DFT results

Calculations on ordered Ga0.5Al0.5As0.5Sb0.5 (space group Pmc2_1, no. 26) with DFT (PBEsol) yield a bulk modulus B0 of 60 GPa.